First-principles data

monoclinic KPd2Sb2 [C2/m, monoclinic]
functional: r2SCAN+rVV10
antimony 5p occupation number per atom: 3.5
Sb 5p-band center vs. E_F (occupied states): -3.23 eV

orthorhombic Sc11Ir4Sn9 [Cmmm, orthorhombic]
functional: r2SCAN meta-GGA
V/N: 21 Å3/atom

AgTe2Se4 [P-1]
functional: r2SCAN+rVV10
Bader volume averaged over Ag sites: 18.9 Å³
Bader volume averaged over Te sites: 24.9 Å³
Bader volume averaged over Se sites: 29.6 Å³

Ni4Pd5Ag [P4/mmm]
functional: r2SCAN meta-GGA
R at λ = 450 nm: 62 %
R at λ = 550 nm: 66 %
R at λ = 633 nm: 70 %
R at λ = 650 nm: 70 %

tetragonal CaCu2SnS4 [I-42m, tetragonal]
functional: r2SCAN meta-GGA
magnitude of C_Q(Cu): 10.2 MHz
highest-frequency Cu NQR line: 5.10 MHz
electric field gradient V_zz at Sn: -1.83 ×10²¹ V/m²
asymmetry parameter of the electric field gradient at Sn: 0.00
electric field gradient V_zz at S: 11.7 ×10²¹ V/m²
asymmetry parameter of the electric field gradient at S: 0.71

trigonal RbYVBr6 [P-31c, trigonal]
functional: r2SCAN+U+rVV10
magnetic polarization J: 0.11 T

monoclinic Ba3PuO6 [P2_1/c, monoclinic]
functional: r2SCAN+U
maximum spin moment within an atomic sphere: 2.14 μ_B
energy of the lowest competing magnetic order relative to the lowest altermagnetic order: -1.4 meV per magnetic atom

monoclinic GeBrF [P2_1/m, monoclinic]
functional: HSE06 hybrid DFT
theoretical band gap E_g: 3.3 eV

monoclinic La5Zn2Ga5 [C2/m, monoclinic]
functional: r2SCAN meta-GGA
R at λ = 450 nm: 53 %
R at λ = 550 nm: 54 %
R at λ = 633 nm: 54 %
R at λ = 650 nm: 53 %

trigonal GdTbO2Se [P3m1, trigonal]
functional: r2SCAN meta-GGA
separation of the two highest valence bands in the VBM spin channel: 0.00 eV

trigonal LaAlUO6 [P-31c, trigonal]
functional: r2SCAN meta-GGA
uranium 6d occupation number per atom: 1.6
mean energy of the filled uranium 6d states measured from the valence band edge: -3.43 eV
uranium 5f occupation number per atom: 2.4
mean energy of the filled uranium 5f states measured from the valence band edge: -1.85 eV
oxygen 2p occupation number per atom: 4.7
mean energy of the filled oxygen 2p states measured from the valence band edge: -2.19 eV

monoclinic C14H14IMnO6 [P2_1, monoclinic]
functional: r2SCAN+rVV10
V/N: 11 Å3/atom

rhombohedral Th2Al2Se [R-3m, rhombohedral]
functional: r2SCAN+rVV10
density of states at the Fermi energy: 0.40 per eV per atom

orthorhombic Ba3Au3Ga2 [Cmcm, orthorhombic]
functional: r2SCAN meta-GGA
real permittivity ε′ at 633 nm: -3.6
dielectric loss factor ε″ at 633 nm wavelength: 14

monoclinic BaBiAlSe4 [P2_1/m, monoclinic]
functional: r2SCAN+rVV10
heat of formation: -1.2 eV per atom

orthorhombic K2MgCuH5 [Cmc2_1, orthorhombic]
functional: r2SCAN shifted to the HSE06 gap
n(0): 1.84
high-frequency dielectric constant ε_∞: 3.40
refractive index n (λ = 589 nm): 1.92
long-wavelength birefringence: 0.149
optical birefringence at 589 nm: 0.199
Abbe number (ν_d): 14

monoclinic Y4Ga2S [C2/m, monoclinic]
functional: r2SCAN meta-GGA
heat of formation: -1.1 eV per atom

hexagonal ScRh3Ge2 [P6_3/mmc, hexagonal]
functional: r2SCAN meta-GGA
R at λ = 450 nm: 43 %
R at λ = 550 nm: 45 %
R at λ = 633 nm: 48 %
R at λ = 650 nm: 49 %

tetragonal CuAu4Si [P4/mmm, tetragonal]
functional: r2SCAN meta-GGA
copper 3d occupation number per atom: 9.8
Cu 3d-band center vs. E_F (occupied states): -2.47 eV
gold 5d occupation number per atom: 9.7
Au 5d-band center vs. E_F (occupied states): -4.88 eV
silicon 3p occupation number per atom: 3.1
Si 3p-band center vs. E_F (occupied states): -4.82 eV

NaMg3Al6Si6O18(BO3)3(OH)4 [R3m]
functional: r2SCAN with spin–orbit coupling
magnitude of the valence-band spin splitting: 0.00 meV
conduction-electron spin splitting: 0.00 meV

monoclinic PtSn2 [P2_1/c, monoclinic]
functional: r2SCAN meta-GGA
Pt 5d partial density of states at the Fermi level per eV per Pt atom: 0.15
Sn 5s partial density of states at the Fermi level per eV per Sn atom: 0.053
Sn 5p partial density of states at the Fermi level per eV per Sn atom: 0.47

tetragonal La5Tl3 [I4/mcm, tetragonal]
functional: r2SCAN meta-GGA
magnetic polarization J: 0.048 T
degree of spin polarisation at the Fermi energy: 37 %

triclinic SbI5Cl6 [P-1, triclinic]
functional: HSE06 hybrid DFT
theoretical band gap E_g: 1.9 eV

monoclinic La4InTe2Se [P2/m, monoclinic]
functional: r2SCAN+rVV10
lanthanum 5d occupation number per atom: 2.1
La 5d-band center vs. E_F (occupied states): -2.55 eV
lanthanum 4f occupation number per atom: 0.1
La 4f-band center vs. E_F (occupied states): -2.01 eV
indium 5s occupation number per atom: 1.2
In 5s-band center vs. E_F (occupied states): -5.09 eV

triclinic C11H10Cl2N2O4 [P-1, triclinic]
functional: r2SCAN+rVV10
Bader volume averaged over C sites: 8.6 Å³
Bader volume averaged over H sites: 5.3 Å³
Bader volume averaged over O sites: 16.7 Å³
Bader volume averaged over N sites: 12.7 Å³
Bader volume averaged over Cl sites: 29.2 Å³

tetragonal NaBiWO4(SeO4) [I-4, tetragonal]
functional: r2SCAN meta-GGA
ab-plane hole mass: 1.6 m₀
hole effective mass along c: 3.2 m₀

rhombohedral La3Ir2 [R-3c, rhombohedral]
functional: r2SCAN meta-GGA
ε_2 at 0.5 eV excluding the intraband (Drude) term: 44
ε_2 at 0.75 eV excluding the intraband (Drude) term: 30
ε_2 at 1 eV excluding the intraband (Drude) term: 29
ε_2 at 1.25 eV excluding the intraband (Drude) term: 22
ε_2 at 1.5 eV excluding the intraband (Drude) term: 19
ε_2 at 2 eV excluding the intraband (Drude) term: 13

triclinic C8H7N5O2 [P-1, triclinic]
functional: r2SCAN+rVV10
stiffness coefficient c24: 5.7 GPa
stiffness coefficient c25: -1.4 GPa
stiffness coefficient c26: 0.0 GPa
stiffness coefficient c34: 11.6 GPa
stiffness coefficient c35: -1.9 GPa
stiffness coefficient c36: -0.9 GPa

Ba2BiFeO6 [Fm-3m]
functional: r2SCAN+U
maximum spin moment within an atomic sphere: 3.93 μ_B

TiF3 [Cmmm]
functional: HSE06 hybrid DFT
theoretical band gap E_g: 2.6 eV

trigonal Rb2TeO3 [P-3, trigonal]
functional: r2SCAN meta-GGA
electron effective mass in the ab plane: 1.0 m₀
electron effective mass along [001]: 2.0 m₀

Rb3Pm2TmSe6 [C2/m]
functional: r2SCAN+rVV10
electron band mass: 0.53 m₀